crystal  space group  system  method  remark  result
Ti2Se3Te  P3m1  +0.5% (0001) biaxial strain  PBE+D3(BJ)  -  density of states at the Fermi level 0.495 states/eV per atom; E_strained − E_unstrained 0.311 meV atom⁻¹; average in-plane stress (σxx + σyy)/2 (tensile > 0) 0.552 GPa
SnSeTe  P3m1  pressure: 2 GPa  DFT-LDA  -  density of states at the Fermi level 0.504 states/eV per atom; mean Fermi velocity ⟨vF⟩ 8.016 10⁵ m/s
MoIrO6 (molybdenum iridium oxide)  P4/mmm  -  DFT (PBEsol)  -  density of states at the Fermi level 0.361 states/eV per atom
PtPdGeSi  Pm  pressure: 10 GPa  r²SCAN+rVV10+SOC  -  density of states at the Fermi level 0.237 states/eV per atom
WTiO4 (tungsten titanium oxide)  Cmmm  +2% (010) biaxial strain  DFT (PBEsol)  -  density of states at the Fermi level 0.690 states/eV per atom
SrZrFe4 intermetallic  F-43m  pressure: 4 GPa  revPBE  -  density of states at the Fermi level 1.471 states/eV per atom; spin polarization near the Fermi level -26.99 %; maximum site-projected spin moment 2.037 μ_B
MoReS2Se2  P3m1  -  PBE+D3(BJ)  -  density of states at the Fermi level 0.517 states/eV per atom
CuCoPtNi intermetallic  Pmmm  -  DFT (PBEsol)  -  density of states at the Fermi level 1.340 states/eV per atom; mean Fermi velocity ⟨vF⟩ 2.584 10⁵ m/s; spin polarization near the Fermi level -62.17 %; maximum site-projected spin moment 1.744 μ_B
In  Im-3m  -  revTPSS  -  density of states at the Fermi level 0.455 states/eV per atom
FeB-type HfSi  Pnma  -  DFT (PBEsol)  -  density of states at the Fermi level 0.198 states/eV per atom
Zr2HfCN2  P3m1  pressure: 6 GPa  DFT-LDA  -  density of states at the Fermi level 0.311 states/eV per atom
Hf3NbC4 (hafnium niobium carbide)  Pm-3m  pressure: 4 GPa  DFT-LDA  doubtful  density of states at the Fermi level 0.198 states/eV per atom
AuTlNAs  R3m  pressure: 3 GPa  r2SCAN meta-GGA  -  density of states at the Fermi level 0.524 states/eV per atom; mean Fermi velocity ⟨vF⟩ 6.203 10⁵ m/s
Co2Cu2InGa intermetallic  P-6m2  -  DFT (PBE)  doubtful  density of states at the Fermi level 0.628 states/eV per atom; spin polarization near the Fermi level -31.73 %
PtZnGe2  P-3m1  on the lattice of PtZnSn2  DFT (PBE)  -  density of states at the Fermi level 0.511 states/eV per atom; mean Fermi velocity ⟨vF⟩ 6.171 10⁵ m/s
MoSiC2  P-4m2  -  WC  -  density of states at the Fermi level 0.678 states/eV per atom; mean Fermi velocity ⟨vF⟩ 3.971 10⁵ m/s